Q: What does WC give for SnSi5 in I-4m2 (+1.5% uniaxial strain along [001])?
A: The calculated energy band gap is 0.24 eV.

Task: estimate the evGW0@r2SCAN result for monoclinic O₇S₅Sc₈ in C2, No. 5.
Answer: calculated lowest direct bandgap 3.780 eV

Q: What does PBEsol+SOC give for hexagonal Au₃SrZn₂ in P6/mmm, No. 191 (remark: doubtful: it includes the strain energy of another functional's geometry)?
A: The formation energy from the elements is -0.46 eV per atom.

Task: estimate the GGA-PBEsol result for monoclinic AlBGaInP₄ in Pm, No. 6.
Answer: formation energy from the elements -0.18 eV per atom

Task: estimate the PET-OMat-S (machine-learned potential) result for orthorhombic AgAu₄Sn₃ in Pmm2, No. 25 (ε_[001] = -2%, uniaxial).
Answer: ΔE vs. the undeformed cell 0.703 meV/atom and uniaxial stress (tension positive) -0.482 GPa

Q: What does vdW-DF3-opt2 give for trigonal S₂Te₄Zr₃ in P3m1, No. 156?
A: The formation energy from the elements is -1.17 eV per atom.

Q: What does rev-vdW-DF2 give for zinc-blende BeSe?
A: The atomic volume is 17.2 Å^3/atom.

Task: estimate the SG4 result for orthorhombic AgCu₃Nb₆ in Amm2, No. 38 ((010)-plane biaxial strain: -2.25%).
Answer: density of electronic states g(E) within roughly 0.2 eV on either side of the Fermi level 0.592 states/eV per atom

Q: What does WC give for orthorhombic C₃Ge₃Si₂ in Fmm2, No. 42?
A: The calculated lowest direct bandgap is 0.457 eV.

Q: What does WC give for cubic KRbTe in F4̄3m, No. 216 (remark: without LO-TO splitting)?
A: The highest-frequency Γ mode without LO–TO splitting is 99 cm⁻¹.

Q: What does PET-OMAD-S (machine-learned potential) give for trigonal CaO₃Zn₂ in P31m, No. 157 (remark: without LO-TO splitting)?
A: The highest-frequency Γ mode without LO–TO splitting is 569 cm⁻¹.

Task: estimate the SevenNet-l3i5 (machine-learned potential) result for orthorhombic CdCl₃FRb₂ in Immm, No. 71.
Answer: atomic volume 29.1 Å^3/atom

Q: What does r²SCAN give for tetragonal O₄ScTa in I4₁/amd, No. 141?
A: The formation energy from the elements is -3.29 eV per atom.

Q: What does r2SCAN-L give for MgBi2HfO6 in R3?
A: The formation energy from the elements is -2.36 eV per atom.

Q: What does HSE03 give for hexagonal AsC₂Hf₄S in P6̄m2, No. 187 (in the Hf₄AuC₂S lattice)?
A: The density of electronic states g(E) within roughly 0.2 eV on either side of the Fermi level is 0.241 states/eV per atom.

Task: estimate the r²SCAN result for orthorhombic Rb₂S₂Te in Cmc2₁, No. 36 (under biaxial strain of +3% in the (001) plane, other dimensions fixed) (remark: without LO-TO splitting).
Answer: highest-frequency Γ mode without LO–TO splitting 338 cm⁻¹